Gd [Fm-3m] by r²SCAN => average atomic basin volume of gadolinium from Bader analysis 34.8 Å3
scandium bismuth selenide Sc4BiSe2 [Cmcm] by r²SCAN => average atomic basin volume of scandium from Bader analysis 14.2 Å3, average atomic basin volume of bismuth from Bader analysis 42.4 Å3, average atomic basin volume of selenium from Bader analysis 29.9 Å3
LaScIr intermetallic [Pnma] by r²SCAN => average atomic basin volume of lanthanum from Bader analysis 23.6 Å3, average atomic basin volume of scandium from Bader analysis 12.3 Å3, average atomic basin volume of iridium from Bader analysis 35.0 Å3
potassium barium mercury selenide K2BaHg2Se4 [C2/m] by r2SCAN+rVV10 => average atomic basin volume of potassium from Bader analysis 23.1 Å3, average atomic basin volume of barium from Bader analysis 26.4 Å3, average atomic basin volume of mercury from Bader analysis 25.7 Å3, average atomic basin volume of selenium from Bader analysis 38.8 Å3
Al2CO [Pna21] by r²SCAN => average atomic basin volume of aluminum from Bader analysis 4.2 Å3, average atomic basin volume of carbon from Bader analysis 21.2 Å3, average atomic basin volume of oxygen from Bader analysis 14.9 Å3
strontium ruthenium oxide Sr2Ru3O8 [C2/m] by r²SCAN => average atomic basin volume of strontium from Bader analysis 17.8 Å3, average atomic basin volume of ruthenium from Bader analysis 11.5 Å3, average atomic basin volume of oxygen from Bader analysis 13.7 Å3
C10H16O [P21] by r2SCAN+rVV10 => average atomic basin volume of carbon from Bader analysis 8.1 Å3, average atomic basin volume of hydrogen from Bader analysis 6.6 Å3, average atomic basin volume of oxygen from Bader analysis 18.7 Å3
Zr3NbAl8 intermetallic [R3m] by r²SCAN => average atomic basin volume of zirconium from Bader analysis 16.9 Å3, average atomic basin volume of niobium from Bader analysis 20.2 Å3, average atomic basin volume of aluminum from Bader analysis 16.8 Å3
C10H18MgN12O6 [P-1] by r2SCAN+rVV10 => average atomic basin volume of magnesium from Bader analysis 4.6 Å3, average atomic basin volume of carbon from Bader analysis 8.6 Å3, average atomic basin volume of oxygen from Bader analysis 17.7 Å3, average atomic basin volume of nitrogen from Bader analysis 13.7 Å3, average atomic basin volume of hydrogen from Bader analysis 3.1 Å3
barium strontium lanthanum sulfide Ba2SrLaS4 [P2/m] by r2SCAN+rVV10 => average atomic basin volume of barium from Bader analysis 27.5 Å3, average atomic basin volume of strontium from Bader analysis 19.0 Å3, average atomic basin volume of lanthanum from Bader analysis 22.7 Å3, average atomic basin volume of sulfur from Bader analysis 33.7 Å3
In2ZrI4Cl2 [C2/m] by r2SCAN+rVV10 => average atomic basin volume of indium from Bader analysis 32.8 Å3, average atomic basin volume of zirconium from Bader analysis 13.2 Å3, average atomic basin volume of iodine from Bader analysis 43.7 Å3, average atomic basin volume of chlorine from Bader analysis 30.3 Å3
Ti6Sn5 intermetallic [P63/mmc] by r²SCAN => average atomic basin volume of titanium from Bader analysis 12.8 Å3, average atomic basin volume of tin from Bader analysis 26.9 Å3